compound & space group & case & functional & result \\
\hline
NaGaS$_2$ & I$\bar{4}$2d & - & DFT-r2SCAN & mean electron effective mass 0.31 electron masses \\
CO$_2$-III & - & - & DD-r2SCANH & computed band gap 11.90 eV \\
V$_3$MoC$_4$ & P4/mmm & - & DFT (LDA) & density of states within about 0.4 eV of the Fermi level 0.578 states/eV per atom \\
Ir$_3$Si$_2$ & P$\bar{3}$m1 & -1% (0001) biaxial strain & DFT-HSE06 & density of states within about 0.2 eV of the Fermi level 0.169 states/eV per atom \\